{"formula": "Zr2YCa3N6", "case": "thin film exposing the (010) face, about 10 Å thick ({11-20} on the underlying hexagonal axes), with Mg for the outermost Ca", "xc": "HSE", "work function [eV]": 4.92}
{"formula": "PtCo(101) surface", "sg": "I4_1/amd, No. 141", "case": "10.0 Å film", "xc": "r²SCAN", "work function [eV]": 4.82}
{"formula": "HfCoSi2", "sg": "Cmcm", "case": "(001) surface, 3.9 Å film", "xc": "GGA-PBEsol", "work function [eV]": 4.65}
{"formula": "Cu2Sb2Se5", "case": "neutral V(Se) (next to 2 Cu) in a sheet, 36-atom cell", "xc": "vdW-DF", "work function [eV]": 5.40}
{"formula": "TiNi2Cu", "sg": "Pmmn", "case": "(001) surface, 13.1 Å film", "xc": "HSE", "work function [eV]": 4.23}
{"formula": "NiPS(100) surface", "sg": "Pca2_1, No. 29", "case": "10.9 Å film", "xc": "HSE12s", "work function [eV]": 5.44}
{"formula": "InMg6Ba2(100) surface", "sg": "C2/m, No. 12", "case": "15.9 Å film", "xc": "HISS", "work function [eV]": 2.63}
{"formula": "CuPt2", "case": "thin film exposing the (0001) face, about 13 Å thick, with Ni for the outermost Pt", "xc": "LDA", "work function [eV]": 5.29}
{"formula": "ThCr2Si2-type Rh2SrAs2(101) surface", "case": "15.2 Å film", "xc": "HISS", "work function [eV]": 4.41}
{"formula": "Al5Ni2CoRu2(110) surface", "sg": "P4mm, No. 99", "case": "4.2 Å film", "xc": "r2SCAN+rVV10", "work function [eV]": 4.87}
{"formula": "ZrTe2", "sg": "P6_3mc, No. 186", "case": "2D sheet, 1 layer", "xc": "r2SCAN+rVV10", "remark": "doubtful", "work function [eV]": 4.94}
{"formula": "B3N2P(100) surface", "sg": "I-4m2, No. 119", "case": "4.2 Å film", "xc": "rev-vdW-DF2", "work function [eV]": 5.37}
{"formula": "Cu3Au-type Cu3Pt(311) surface", "case": "4.4 Å film", "xc": "GGA-PBEsol", "work function [eV]": 5.07}
{"formula": "Cu4NiPd", "case": "thin film exposing the (110) face, about 9 Å thick", "xc": "HSE", "work function [eV]": 4.62}
{"formula": "AlAu2", "case": "thin film exposing the (110) face, about 10 Å thick", "xc": "SCAN+rVV10", "work function [eV]": 4.83}
{"formula": "Al3PdY3Si2", "case": "thin film exposing the (10-10) face, about 12 Å thick (on the ordered crystal's own axes)", "xc": "GGA-PBEsol", "work function [eV]": 2.96}
{"formula": "GaAg6Au5(001) surface", "sg": "Immm, No. 71", "case": "6.0 Å film", "xc": "GGA-PBEsol", "work function [eV]": 4.73}
{"formula": "Mo2VC2(11-20) surface", "sg": "R-3m, No. 166", "case": "8.9 Å film", "xc": "r²SCAN", "work function [eV]": 4.08}
{"formula": "Ga3CuEu(100) surface", "sg": "I4mm, No. 107", "case": "6.3 Å film", "xc": "GGA-PBEsol", "remark": "not the ground state", "work function [eV]": 3.91}
{"formula": "InSbSe3", "case": "neutral Sb vacancy in a sheet, 20-atom cell", "xc": "LDA", "remark": "doubtful", "work function [eV]": 5.82}
{"formula": "ZnAgAuPt(110) surface", "sg": "P4mm, No. 99", "case": "4.1 Å film", "xc": "HSE", "work function [eV]": 4.66}
{"formula": "NbZr3Hf", "case": "thin film exposing the (010) face, about 14 Å thick (on the ordered crystal's own axes), with Ti for the outermost Zr", "xc": "r²SCAN", "work function [eV]": 3.93}
{"formula": "Sc2SbTe(110) surface", "sg": "P4/mmm, No. 123", "case": "5.8 Å film", "xc": "BEEF-vdW", "remark": "doubtful", "work function [eV]": 3.97}
{"formula": "Ru2Ti3(110) surface", "sg": "P4/mmm, No. 123", "case": "8.6 Å film", "xc": "vdW-DF2", "work function [eV]": 4.62}
{"formula": "VTiAs(100) surface", "sg": "P4/nmm, No. 129", "case": "8.9 Å film", "xc": "vdW-DF2", "work function [eV]": 3.71}
{"formula": "Ag4Au", "case": "thin film exposing the (110) face, about 9 Å thick ({210} on the underlying cubic axes), with In for the outermost Ag", "xc": "HSE", "work function [eV]": 4.15}
{"formula": "Ga5IrSc3(10-10) surface", "sg": "P-62m, No. 189", "case": "17.1 Å film", "xc": "HSE", "work function [eV]": 3.67}
{"formula": "MoNb3CN2(100) surface", "sg": "Immm, No. 71", "case": "4.4 Å film", "xc": "HISS", "remark": "doubtful", "work function [eV]": 3.10}
{"formula": "ordered CoGa0.5Al0.5(110) surface", "sg": "Fm-3m, No. 225", "case": "10.0 Å film", "xc": "HSE", "remark": "doubtful: the cells may be in different spin or electronic states, so their differences needn't come from the stated change", "work function [eV]": 4.76}
{"formula": "AgHfSc", "case": "thin film exposing the (001) face, about 12 Å thick ({001} on the underlying tetragonal axes), with Y for the outermost Sc", "xc": "r²SCAN", "work function [eV]": 3.60}
{"formula": "LaScSe2", "sg": "R-3m", "case": "(11-20) surface, 15.9 Å film", "xc": "GGA-PBEsol", "work function [eV]": 2.81}
{"formula": "Ga2PdIrSr(100) surface", "sg": "P4/nmm, No. 129", "case": "6.5 Å film", "xc": "LDA", "work function [eV]": 3.70}